First-principles data

Ti6MoFe (I4/mmm) (+2.25% axial strain in the [001] direction) was studied in DFT-r2SCAN, where its atomic volume equals 16.0 A^3/atom.

Within DFT-PBEsol, Ga4AlInN6 (R3) is found to have an atomic volume of 11.8 A^3/atom.

Within DFT-r2SCAN, TlSbF8 (Amm2) is found to have an atomic volume of 13.7 A^3/atom.

Ti3V2N4 (C2/m) (at 8 GPa) was studied in SOGGA, where its atomic volume equals 9.5 A^3/atom.